Computed values

With DFT (PBEsol), we obtain for a neutral scandium-site vacancy (V_Sc) in tetragonal intermetallic MgSc2Au (space group P4/mmm, no. 123) (32-atom supercell) a DOS within ~0.4 eV of E_F of 0.757 states/eV per atom.